crystal & system & method & remark & result \\
\hline
β-ZrF4(100) & ligand transfer F* + TiCl4 → Cl* + TiFCl3, which hands Cl to a top Zr atom (originally bonded to 6 F; already with 1 Cl in place of as many F), 1.54 nm² cell & transition-state theory on r²SCAN+rVV10 & this method missed its lab check on barriers; a higher saddle may lie on the way; a lower path may exist; the products lie above the transition state & log10 of the rate of crossing the barrier in s⁻¹ (from the gas at 1 Torr, per free site, 150 °C) -1.4; log10 of the rate of crossing the barrier in s⁻¹ (from the gas at 1 Torr, per free site, 250 °C) -1.0; log10 of the rate of crossing the barrier in s⁻¹ (from the gas at 1 Torr, per free site, 350 °C) -0.7; log10 of the rate constant of crossing the barrier in s⁻¹ (from the adsorbed state, 150 °C) 2.4; log10 of the rate constant of crossing the barrier in s⁻¹ (from the adsorbed state, 250 °C) 4.4; log10 of the rate constant of crossing the barrier in s⁻¹ (from the adsorbed state, 350 °C) 5.7 \\
clean tetragonal SrTiO3(001) with SrO as the outermost layer & etch step CH2F2(g) → CH2F (on 1 O and 1 Sr) + F (on 2 Sr), with the surface's Ti-O and Sr-O parted (CH2F2 breaking its C-F bond), 1.21 nm² cell & transition-state theory on RPBE//r²SCAN+rVV10 & not checked against measurements & log10 of the rate of crossing the barrier in s⁻¹ (from the gas at 1 Torr, per free site, 25 °C) -29.6; log10 of the rate of crossing the barrier in s⁻¹ (from the gas at 1 Torr, per free site, 250 °C) -16.1; log10 of the rate of crossing the barrier in s⁻¹ (from the gas at 1 Torr, per free site, 600 °C) -8.7 \\
H/Ge(111) at a coverage of one H on every top-layer Ge atom & etch step (*Ge)SiH2(OH) + HF(g) → *GeH + SiH2F(OH)(g) (HF breaking the last Si-Ge back bond), 1.25 nm² cell & transition-state theory on rev-vdW-DF2//r²SCAN+rVV10 & r2SCAN+rVV10 missed its lab check on barriers & log10 of the rate of crossing the barrier in s⁻¹ (from the gas at 1 Torr, per free site, 25 °C) -14.4; log10 of the rate of crossing the barrier in s⁻¹ (from the gas at 1 Torr, per free site, 250 °C) -7.2; log10 of the rate of crossing the barrier in s⁻¹ (from the gas at 1 Torr, per free site, 600 °C) -3.3; log10 of the rate constant of crossing the barrier in s⁻¹ (from the adsorbed state, 25 °C) -10.7; log10 of the rate constant of crossing the barrier in s⁻¹ (from the adsorbed state, 250 °C) -1.0; log10 of the rate constant of crossing the barrier in s⁻¹ (from the adsorbed state, 600 °C) 4.1 \\
OH-terminated α-cristobalite SiO2(101) with 4.9 OH nm⁻² as single silanols & reaction O-AsCl2* + H2O → O-AsCl(OH)* + HCl (co-reactant's ligand exchange; following O-H* + AsCl3 → O-AsCl2* + HCl; the grafted As is bonded to one O of the surface), 1.63 nm² cell & transition-state theory on HSE06-D3(BJ)//r²SCAN+rVV10 with a CCSD(T) cluster correction & r2SCAN+rVV10 missed its lab check on barriers; a higher saddle may lie on the way & log10 of the rate of crossing the barrier in s⁻¹ (from the gas at 1 Torr, per free site, 100 °C) -3.8; log10 of the rate of crossing the barrier in s⁻¹ (from the gas at 1 Torr, per free site, 200 °C) -2.6; log10 of the rate of crossing the barrier in s⁻¹ (from the gas at 1 Torr, per free site, 300 °C) -1.9; log10 of the rate of crossing the barrier in s⁻¹ (from the gas at 1 Torr, per free site, 400 °C) -1.3; log10 of the rate constant of crossing the barrier in s⁻¹ (from the adsorbed state, 100 °C) -2.4; log10 of the rate constant of crossing the barrier in s⁻¹ (from the adsorbed state, 200 °C) 0.6 \\
a-Si3N4 surface at coverages of 4.3 nm⁻² for NH2 and 4.3 nm⁻² for NH & etch step (*N)2Si(OH)2 + H2O(g) → (*N)Si(OH)3 + *NH (H2O breaking the Si-N back bond; once the site has reacted with 1 H2O), at the Si that starts bonded to O at 1.65, O at 1.66, N at 1.74 and N at 1.74 Å, whose 1.74 Å bond breaks, 1.16 nm² cell & transition-state theory on RPBE//r²SCAN+rVV10 & r2SCAN+rVV10 missed its lab check on barriers; its edge-sharing tetrahedra may be unusually reactive; one patch of a glass that a learned potential made; one site of one small amorphous model; the surface is metastable, as it has a lower form & log10 of the rate of crossing the barrier in s⁻¹ (from the gas at 1 Torr, per free site, 25 °C) -19.8; log10 of the rate of crossing the barrier in s⁻¹ (from the gas at 1 Torr, per free site, 250 °C) -10.6; log10 of the rate of crossing the barrier in s⁻¹ (from the gas at 1 Torr, per free site, 600 °C) -5.5; log10 of the rate constant of crossing the barrier in s⁻¹ (from the adsorbed state, 25 °C) -11.0 \\
amorphous Al2O3 with no adsorbates or capping groups & etch step CCl4(g) → CCl3 (near the surface, with no covalent bond to it) + Cl (on 1 Al), with the surface's Al-O formed, where the CCl3 is held as a cation (CCl4 breaking its C-Cl bond), 1.11 nm² cell & transition-state theory on r²SCAN+rVV10 & not checked against measurements; one patch of a glass that a learned potential made & log10 of the rate of crossing the barrier in s⁻¹ (from the gas at 1 Torr, per free site, 250 °C) 4.4; log10 of the rate of crossing the barrier in s⁻¹ (from the gas at 1 Torr, per free site, 600 °C) 3.3; log10 of the rate constant of crossing the barrier in s⁻¹ (from the adsorbed state, 25 °C) 7.3; log10 of the rate constant of crossing the barrier in s⁻¹ (from the adsorbed state, 250 °C) 9.6; log10 of the rate constant of crossing the barrier in s⁻¹ (from the adsorbed state, 600 °C) 10.7 \\
a-InGaZnO4 surface, OH coverage 6.9 nm⁻² & reaction O-SiCl3* + H2O → O-SiCl2(OH)* + HCl (co-reactant's ligand exchange; following O-H* + SiCl4 → O-SiCl3* + HCl; the grafted Si is bonded to one O of the surface), 1.16 nm² cell & transition-state theory on ωB97M-V//r²SCAN+rVV10 & r2SCAN+rVV10 missed its lab check on barriers; a lower path may exist; one patch of a glass that a learned potential made & log10 of the rate of crossing the barrier in s⁻¹ (from the gas at 1 Torr, per free site, 100 °C) -7.6; log10 of the rate of crossing the barrier in s⁻¹ (from the gas at 1 Torr, per free site, 200 °C) -5.8; log10 of the rate of crossing the barrier in s⁻¹ (from the gas at 1 Torr, per free site, 300 °C) -4.6; log10 of the rate of crossing the barrier in s⁻¹ (from the gas at 1 Torr, per free site, 400 °C) -3.8; log10 of the rate constant of crossing the barrier in s⁻¹ (from the adsorbed state, 100 °C) -5.2; log10 of the rate constant of crossing the barrier in s⁻¹ (from the adsorbed state, 200 °C) -1.5 \\
otherwise Cl-covered Si(001)-2×1 & reaction GeH3SiH3(g) → GeH3* + SiH3* (dissociative adsorption) at the two atoms of one dimer (bare Si and bare Si), 2.36 nm² cell & transition-state theory on rev-vdW-DF2//r²SCAN+rVV10 & r2SCAN+rVV10 missed its lab check on barriers; a lower path may exist & log10 of the rate of crossing the barrier in s⁻¹ (from the gas at 1 Torr, per free site, 400 °C) 0.6; log10 of the rate of crossing the barrier in s⁻¹ (from the gas at 1 Torr, per free site, 600 °C) 0.9; log10 of the rate of crossing the barrier in s⁻¹ (from the gas at 1 Torr, per free site, 800 °C) 1.2; log10 of the rate of crossing the barrier in s⁻¹ (from the gas at 1 Torr, per free site, 1000 °C) 1.4; log10 of the rate constant of crossing the barrier in s⁻¹ (from the adsorbed state, 400 °C) 6.2; log10 of the rate constant of crossing the barrier in s⁻¹ (from the adsorbed state, 600 °C) 7.7 \\
In-adatom-stabilized clean InN(0001)-(2×2) surface & reaction C3H8(g) → CH(CH3)2* + H* (dissociative adsorption; CH(CH3)2 goes to the In adatom and H to the In rest atom) at an adatom and the nearest rest atom (bare In and bare In), 1.30 nm² cell & transition-state theory on rev-vdW-DF2//r²SCAN+rVV10 & r2SCAN+rVV10 missed its lab check on barriers; its electronic state is in doubt; the path was followed in a higher electronic state & log10 of the rate of crossing the barrier in s⁻¹ (from the gas at 1 Torr, per free site, 400 °C) -8.0; log10 of the rate of crossing the barrier in s⁻¹ (from the gas at 1 Torr, per free site, 550 °C) -6.1; log10 of the rate of crossing the barrier in s⁻¹ (from the gas at 1 Torr, per free site, 700 °C) -4.8 \\
otherwise clean (110)-oriented GaSb surface & reaction AsH3(g) + Cl* → AsH2* + HCl(g) (exchange with a surface group; the molecule's H atom bonds to the surface group's Cl atom, and the rest of the molecule stays on the surface) at a surface Ga atom, a neighbouring Sb bears H, 1.58 nm² cell & transition-state theory on ωB97M-V//r²SCAN+rVV10 & not checked against measurements; the products lie above the transition state & log10 of the rate of crossing the barrier in s⁻¹ (from the gas at 1 Torr, per free site, 400 °C) 2.6; log10 of the rate of crossing the barrier in s⁻¹ (from the gas at 1 Torr, per free site, 550 °C) 2.8; log10 of the rate of crossing the barrier in s⁻¹ (from the gas at 1 Torr, per free site, 700 °C) 2.9; log10 of the rate constant of crossing the barrier in s⁻¹ (from the adsorbed state, 400 °C) 7.2; log10 of the rate constant of crossing the barrier in s⁻¹ (from the adsorbed state, 550 °C) 8.3; log10 of the rate constant of crossing the barrier in s⁻¹ (from the adsorbed state, 700 °C) 9.1 \\
otherwise clean GaN(10-10), one Al in the nearest like top site (not bonded to the site) & reaction NH3(g) + CH3* → NH2* + CH4(g) (exchange with a surface group; the molecule's H atom bonds to the surface group's C atom, and the rest of the molecule stays on the surface) at a surface Ga atom, a neighbouring N bears H, 1.32 nm² cell & transition-state theory on HSE06-D3(BJ)//r²SCAN+rVV10 & not checked against measurements & log10 of the rate of crossing the barrier in s⁻¹ (from the gas at 1 Torr, per free site, 700 °C) 4.1; log10 of the rate of crossing the barrier in s⁻¹ (from the gas at 1 Torr, per free site, 900 °C) 3.8; log10 of the rate of crossing the barrier in s⁻¹ (from the gas at 1 Torr, per free site, 1100 °C) 3.6; log10 of the rate constant of crossing the barrier in s⁻¹ (from the adsorbed state, 700 °C) 5.6; log10 of the rate constant of crossing the barrier in s⁻¹ (from the adsorbed state, 900 °C) 6.9; log10 of the rate constant of crossing the barrier in s⁻¹ (from the adsorbed state, 1100 °C) 7.9 \\
clean Ni(111) & etch step HF(g) → F (on 3 Ni) + H (on 3 Ni) (HF breaking its H-F bond), 0.83 nm² cell & transition-state theory on r²SCAN+rVV10 & not checked against measurements & log10 of the rate of crossing the barrier in s⁻¹ (from the gas at 1 Torr, per free site, 25 °C) 1.8; log10 of the rate of crossing the barrier in s⁻¹ (from the gas at 1 Torr, per free site, 250 °C) 2.5; log10 of the rate of crossing the barrier in s⁻¹ (from the gas at 1 Torr, per free site, 600 °C) 3.0; log10 of the rate constant of crossing the barrier in s⁻¹ (from the adsorbed state, 25 °C) 6.5; log10 of the rate constant of crossing the barrier in s⁻¹ (from the adsorbed state, 250 °C) 8.8; log10 of the rate constant of crossing the barrier in s⁻¹ (from the adsorbed state, 600 °C) 10.0 \\
a-Si2N2O with coverages of 1.7 nm⁻² for NH2, 3.4 nm⁻² for OH and 3.4 nm⁻² for NH & etch step (*NH)(*O)SiF2 + HF(g) → (*NH)SiF3 + *OH (HF breaking the Si-O back bond; once the site has reacted with 1 HF), at the Si that starts bonded to F at 1.58, F at 1.60, O at 1.62 and N at 1.68 Å, whose 1.62 Å bond breaks, 1.18 nm² cell & transition-state theory on HSE06-D3(BJ)//r²SCAN+rVV10 & r2SCAN+rVV10 missed its lab check on barriers; a higher saddle may lie on the way; its edge-sharing tetrahedra may be unusually reactive; one patch of a glass that a learned potential made; one site of one small amorphous model; the surface is metastable, as it has a lower form & log10 of the rate of crossing the barrier in s⁻¹ (from the gas at 1 Torr, per free site, 250 °C) -8.0; log10 of the rate of crossing the barrier in s⁻¹ (from the gas at 1 Torr, per free site, 600 °C) -4.0; log10 of the rate constant of crossing the barrier in s⁻¹ (from the adsorbed state, 25 °C) -20.8; log10 of the rate constant of crossing the barrier in s⁻¹ (from the adsorbed state, 250 °C) -6.6; log10 of the rate constant of crossing the barrier in s⁻¹ (from the adsorbed state, 600 °C) 1.0 \\
H-covered 3C-SiC(001) 2×1 surface & reaction SiH4(g) + H* → SiH3* + H2(g) (exchange with a surface group; the molecule's Si atom gives one of its own H atoms to the leaving group, and takes the surface's) at a surface Si atom, 1.52 nm² cell & transition-state theory on rev-vdW-DF2//r²SCAN+rVV10 & not checked against measurements & log10 of the rate of crossing the barrier in s⁻¹ (from the gas at 1 Torr, per free site, 1100 °C) -1.8; log10 of the rate of crossing the barrier in s⁻¹ (from the gas at 1 Torr, per free site, 1350 °C) -0.5; log10 of the rate of crossing the barrier in s⁻¹ (from the gas at 1 Torr, per free site, 1600 °C) 0.5 \\
H-passivated GaN(000-1) & reaction SiH2(g) + H* → SiH3* (insertion in a surface bond) at a surface N atom, H on three top atoms in four, 1.05 nm² cell & transition-state theory on HSE06-D3(BJ)//r²SCAN+rVV10 & not checked against measurements; a structure isn't fully relaxed & log10 of the rate of crossing the barrier in s⁻¹ (from the gas at 1 Torr, per free site, 1100 °C) 2.5 \\
amorphous HfO2 with 6.7 OH per nm² & reaction O-TiCl3* + H2O → O-TiCl2(OH)* + HCl (co-reactant's ligand exchange; following O-H* + TiCl4 → O-TiCl3* + HCl; the grafted Ti is bonded to one O and one OH of the surface), 1.19 nm² cell & transition-state theory on HSE06-D3(BJ)//r²SCAN+rVV10 & r2SCAN+rVV10 missed its lab check on barriers; one patch of a glass that a learned potential made; the products lie above the transition state & log10 of the rate of crossing the barrier in s⁻¹ (from the gas at 1 Torr, per free site, 100 °C) 2.9; log10 of the rate of crossing the barrier in s⁻¹ (from the gas at 1 Torr, per free site, 200 °C) 2.7; log10 of the rate of crossing the barrier in s⁻¹ (from the gas at 1 Torr, per free site, 300 °C) 2.6; log10 of the rate of crossing the barrier in s⁻¹ (from the gas at 1 Torr, per free site, 400 °C) 2.6; log10 of the rate constant of crossing the barrier in s⁻¹ (from the adsorbed state, 100 °C) 5.9; log10 of the rate constant of crossing the barrier in s⁻¹ (from the adsorbed state, 200 °C) 7.2 \\